Simulation summary

GGA-PBEsol gives a single Ti adatom on Pd(100) (remark: the adatom is metastable, as it's lower once it enters or rearranges the surface) an energy change on exchange with a surface atom of -0.436 eV.
r2SCAN+rVV10 gives a single Mn adatom on 1.5% biaxially tensile-strained Cu(100) an energy change on exchange with a surface atom of -0.081 eV.
r2SCAN+rVV10 gives a single W adatom on the Ta_0.75Mg_0.25 top layer of Ta(110) (remark: the adatom is metastable, as it's lower once it enters or rearranges the surface; the added element's arrangement is assumed) an energy change on exchange with a surface atom of -2.584 eV.
r2SCAN+rVV10 predicts that an isolated In adatom on W(100) (remark: the slab's magnetism may be an artefact) has an energy change on exchange with a surface atom of 0.866 eV.
r2SCAN+rVV10 gives a single Mo adatom on the Al_0.75W_0.25 top layer of Al(111) (remark: the adatom is partly embedded, or the surface buckles under it; the added element's arrangement is assumed) an energy change on exchange with a surface atom of -1.782 eV.